When ThHg in P4/mmm is calculated with linear response in PBEsol, the λ is 0.45.